Simulation summary

Calculations on an In atom (bonded to 6 O; 3.80 Å from the defect) at an O vacancy holding one H (charge -1; as H on metal; the missing O was bonded to 3 In and 1 Ga; nearest metals Ga at 1.9 Å, In at 2.6 Å, In at 2.7 Å, In at 3.1 Å and Ga at 3.2 Å) in a-InGaZnO₄ (low density, 5.53 g/cc) with r2SCAN (remark: not checked against measurements; a learned potential made the glass; metals trap two of the electrons, and in HSE06 such forms are almost never as stable as charge +1; includes a lasting rearrangement of the glass; without the cell's charged background, about 0.2 eV higher per unit of positive charge; with the core hole its sign may differ) yield an initial-state In 1s binding-energy shift (relative to its element's mean in the defect-free film) of -0.13 eV and an initial-state In 1s binding-energy shift (relative to the same atom without the defect) of -0.05 eV.